Task: estimate the r²SCAN result for tetragonal BiO4S8Sc7 (No. 107).
Answer: formation energy per atom -2.38 eV/atom

Q: What does TM give for tetragonal BiTe4Tl3 (No. 139) (remark: doubtful: it includes the strain energy of another functional's geometry)?
A: The formation energy per atom is -0.18 eV/atom.

Q: What does r²SCAN give for orthorhombic ordered Cd0.25Hg0.25Zn0.5S (No. 40)?
A: The formation energy per atom is -0.71 eV/atom.

Task: estimate the LAK result for monoclinic C4Hf2NbW (No. 12) (remark: doubtful: it includes the strain energy of another functional's geometry).
Answer: formation energy per atom -0.65 eV/atom

Task: estimate the MS-PBEl result for monoclinic Ga3La3Ru2 (No. 12) (remark: doubtful: it includes the strain energy of another functional's geometry).
Answer: formation energy per atom -0.51 eV/atom

Q: What does SevenNet-0 (machine-learned potential) give for BaCa2Ga4 (Immm)?
A: The formation energy per atom is -0.48 eV/atom.

Q: What does PBEsol give for monoclinic AgCa2LaS4 (No. 10)?
A: The formation energy per atom is -1.73 eV/atom.

Q: What does MACE-MPA-0 (machine-learned potential) give for Ca4Hf3O10 (I4/mmm)?
A: The formation energy per atom is -3.36 eV/atom.

Task: estimate the r²SCAN result for Lu2SbTe (Fd-3m) (remark: doubtful: it includes the strain energy of another functional's geometry).
Answer: formation energy per atom -1.28 eV/atom

Task: estimate the GAM result for NbFeBC (P4/nmm) (remark: doubtful).
Answer: formation energy per atom 0.03 eV/atom

Q: What does HSE06 give for trigonal CrMo2N4Nb (No. 164)?
A: The formation energy per atom is -0.47 eV/atom.

Task: estimate the PBEsol result for cubic AlLu3O (No. 221).
Answer: formation energy per atom -1.35 eV/atom

Task: estimate the PET-OMat-S (machine-learned potential) result for tetragonal Au4Pt4Zr (No. 139).
Answer: formation energy per atom -0.34 eV/atom

Q: What does HSE06 give for orthorhombic ordered NaBr0.5I0.5 (No. 74)?
A: The formation energy per atom is -1.59 eV/atom.

Q: What does SevenNet-0 (machine-learned potential) give for cubic ordered Ba0.5Sr0.5Sc2O4 (No. 216)?
A: The formation energy per atom is -3.28 eV/atom.

Task: estimate the PBEsol result for cubic CuHf (No. 221).
Answer: formation energy per atom -0.10 eV/atom

Q: What does PBEsol give for Co4Pd3Ni3 (P3m1)?
A: The formation energy per atom is 0.09 eV/atom.

Task: estimate the LDA result for Au2In4Sn (I4mm) (remark: doubtful: it includes the strain energy of another functional's geometry).
Answer: formation energy per atom -0.06 eV/atom

Q: What does SevenNet-l3i5 (machine-learned potential) give for Ag2PdF3Br (Amm2)?
A: The formation energy per atom is -0.91 eV/atom.

Q: What does vdW-DF give for tetragonal Al4Co2Fe (No. 139) (remark: doubtful: it includes the strain energy of another functional's geometry)?
A: The formation energy per atom is -0.39 eV/atom.

Task: estimate the PET-OMat-S (machine-learned potential) result for Fe6Al5Ge (Cmmm).
Answer: formation energy per atom -0.30 eV/atom

Task: estimate the AM05 result for VNiSi (Pnma).
Answer: formation energy per atom -0.67 eV/atom

Q: What does r²SCAN give for tetragonal CaGe2PdRh (No. 119)?
A: The formation energy per atom is -0.77 eV/atom.

Q: What does PET-OMat-S+D3(BJ) (machine-learned potential) give for tetragonal S4Sr3Zn (No. 123)?
A: The formation energy per atom is -1.76 eV/atom.